compound; symmetry; case; method; result; measured
chalcopyrite zinc germanium arsenide; -; -; hybrid DFT (HSE06); theoretical band gap 1.0 eV; band gap 1.15 eV (chalcopyrite, 300 K)
In4Rh3(0001) slab; R-3m; 14.5 Å film; HSE12s; density of states within about 0.2 eV of the Fermi level 0.408 states/eV per atom; -
cristobalite-like germanium diselenide; I-42d; rhodium on the germanium site (RhGe), 1 in 10; DFT-PBEsol; "lattice constant a 5.674 Å; lattice constant c 9.698 Å; mean distance from the doped site to its 4 nearest neighbours 2.342 Å; change in volume per atom -2.809 %"; -
NiPdSi; P-62m; -; MACE-MPA-0 (machine-learned potential); bulk modulus 169 GPa; -